TM run on MgAgCuIn intermetallic in F-43m, Ga_{In} center, sublattice concentration 1/8 (remark: doubtful: it includes the strain energy of another functional's geometry) finished: substitution energy E_sub = -0.1 eV